Formula; Space group; Theory; Remark; Result
SnSbBS4; P21, #4; r²SCAN+rVV10; -; electron effective mass 0.58 m_0
Ga3In2Ca3; Cmcm, #63; r2SCAN; -; "5s orbital population per In atom (occupied states) 1.1; occupied In 5s band center relative to the Fermi level -6.04 eV; 5p orbital population per In atom (occupied states) 2.4; occupied In 5p band center relative to the Fermi level -2.91 eV; 4s orbital population per Ga atom (occupied states) 1.3; occupied Ga 4s band center relative to the Fermi level -6.31 eV"
HgNaBr3; P-1, #2; r²SCAN+rVV10; -; "m_h* (22° from a*) 1.6 m_0; hole effective mass m_h* at 16° from [010] 2.9 m_0; m_h* at 19° from [10−1] 7.5 m_0"
TiCu3O4; P2/m, #10; r²SCAN+U; -; "average atomic basin volume of copper from Bader analysis 13.0 Å^3; average atomic basin volume of titanium from Bader analysis 6.8 Å^3; average atomic basin volume of oxygen from Bader analysis 11.5 Å^3"
CuPd3Zr8; P4/mmm, #123; r2SCAN; -; D(E_F) 0.62 per eV per atom
Sn2Cu6Ca; P4/mmm, #123; r2SCAN; -; ΔE_f -0.1 eV/atom
Pu3CrK2O12; C2/m, #12; r2SCAN; -; "magnitude of the spin contribution to the chromium magnetic moment in the presence of SOC 2.13 μ_B; total spin moment M_spin with spin–orbit coupling (SOC) 7.71 μB per formula unit"
GaSrNaP2; C2/m, #12; r²SCAN+rVV10; -; "hole effective mass along b 0.20 m_0; hole effective mass at 5° from the normal to the ab plane 1.4 m_0; m_h* (5° from a) 14 m_0"
NiRb4As2; R-3m, #166; r²SCAN+rVV10 shifted to the HSE06 gap; -; "refractive index n (λ → ∞) 2.24; high-frequency dielectric constant 5.04; index of refraction n for 589 nm light 2.59; long-wavelength birefringence 0.615; double refraction for 589 nm light 2.296; direct optical absorption onset E_onset at 1 μm⁻¹ 1.81 eV"
Cr4InGaC2; P-6m2; r2SCAN; -; volume 13 Å3/atom
Au6TiMg5; Immm, #71; r2SCAN; -; D(E_F) 0.42 per eV per atom
BiAgBaTe3; P21/m, #11; r²SCAN+rVV10; -; "linear pressure coefficient of E_g 45.5 meV/GPa; calculated hydrostatic deformation potential of the gap (dE_g/dlnV) -1.52 eV; calculated hydrostatic deformation potential of the lowest direct gap (dE/d ln V) -2.08 eV; modulus of hydrostatic compression 33.4 GPa"
Ir2FeGe4; C2/m, #12; r2SCAN; -; "3d orbital population per Fe atom (occupied states) 6.7; occupied Fe 3d band center relative to the Fermi level -3.00 eV; 5d orbital population per Ir atom (occupied states) 8.1; occupied Ir 5d band center relative to the Fermi level -3.19 eV; 4s orbital population per Ge atom (occupied states) 1.5; occupied Ge 4s band center relative to the Fermi level -8.77 eV"
AgCuSe; Cm; r²SCAN+rVV10 shifted to the HSE06 gap; -; "refractive index n (λ → ∞) 3.19; high-frequency dielectric constant 10.2; index of refraction n for 589 nm light 3.89; long-wavelength birefringence 0.183; double refraction for 589 nm light 0.830; direct optical absorption onset E_onset at 1 μm⁻¹ 1.14 eV"
IrRbPoO6; P312, #149; r2SCAN; -; basal-plane hole effective mass 0.71 m_0
La2MnVO6; P21/c; r²SCAN+U; -; "n-type DOS effective mass 1.5 m_0; effective density of states in the conduction band at 300 K 4.5e+19 cm^-3; energy offset of the next same-spin conduction band 0.01 eV; energy of the opposite-spin conduction band minimum above the CBM 0.81 eV; effective mass of a hole (m*_h) 1.0 m_0; m_dh* 1.0 m_0"
ZnCuIrFe; I-4m2, #119; r2SCAN; -; net spin moment 0.0 μB/atom
MnNb3Se6; P6322; r2SCAN; -; D(E_F) 0.36 per eV per atom
Pa2Rb2S5; Cmce, #64; r²SCAN+rVV10; -; volume 26 Å3/atom
NiCo2Fe2; I4/mmm, #139; r2SCAN; -; volume 11 Å3/atom
CuFrH4; C2/m, #12; HSE06; -; "calculated lowest direct bandgap 2.81 eV; calculated E_gap with SO coupling 2.71 eV; calculated spin-orbit-corrected direct band-gap energy 2.80 eV"
Ni9FeTa2; P4/mmm, #123; r2SCAN; -; "plasma frequency 2.51 eV; root-mean-square Fermi velocity 2.01 ×10⁵ m/s; ρ_0λ product 18.6 ×10⁻¹⁶ Ω m²; minimum plasma frequency 1.96 eV; maximum Drude plasma frequency 2.74 eV; product of resistivity and electron mean free path along the most favourable axis 15.3 ×10⁻¹⁶ Ω m²"
Cu2NiSn; Pmmn; HSE06; -; calculated bandgap 0.0 eV
In2BiS4; Imma, #74; r²SCAN+rVV10; -; "elastic stiffness constant C11 76.6 GPa; elastic stiffness constant C12 52.1 GPa; elastic stiffness constant C13 49.3 GPa; elastic stiffness constant C22 77.5 GPa; elastic stiffness constant C23 59.7 GPa; elastic stiffness constant C33 72.3 GPa"
UCs3Cl6; P21/c, #14; r²SCAN+U; -; U local moment 2.72 μ_B
Nb2GaSb3; P-4m2; r2SCAN; -; N(E_F) including spin-orbit coupling 0.25 per eV per atom
MnY2F8; C2/m, #12; r²SCAN+U; -; "linear pressure coefficient of E_g 67.9 meV/GPa; calculated hydrostatic deformation potential of the gap (dE_g/dlnV) -5.02 eV; calculated hydrostatic deformation potential of the lowest direct gap (dE/d ln V) -5.31 eV; relative change in magnetic moment per unit volumetric strain, (dM/M)/(dV/V) 0.00; modulus of hydrostatic compression 74.0 GPa"
Sc3Rh2Ag; P4/mmm; r2SCAN; -; "nearest-neighbour bond length d(Sc–Rh) 2.77 Å; nearest-neighbour bond length d(Sc–Ag) 2.98 Å"
V2FeO6; P1, #1; r²SCAN+U; -; "nearest-neighbour bond length d(V–O) 1.57 Å; nearest-neighbour bond length d(Fe–O) 1.98 Å"
Zn2Pu; Fd-3m, #227; r2SCAN; -; "EFG V_zz (Zn) 2.89 ×10²¹ V/m²; EFG asymmetry (Zn) 0.23; Zn NQCC (absolute value) 8.53 MHz; highest Zn NQR frequency 2.53 MHz"
LiLa2NbO6; P21/c; r2SCAN; -; "linear pressure coefficient of E_g 6.3 meV/GPa; calculated hydrostatic deformation potential of the gap (dE_g/dlnV) -0.63 eV; calculated hydrostatic deformation potential of the lowest direct gap (dE/d ln V) -0.46 eV; modulus of hydrostatic compression 101 GPa"
TaAuS2; P63/mmc, #194; r2SCAN; metallic, and in good metals electrons carry most of the heat; "ratio of bulk modulus to shear modulus 2.34; longitudinal speed of sound 4.41 km/s; S-wave velocity V_S 2.30 km/s; Debye velocity 2.57 km/s; Debye characteristic temperature 289 K; minimal lattice thermal conductivity (k_min) 0.71 W/(m·K)"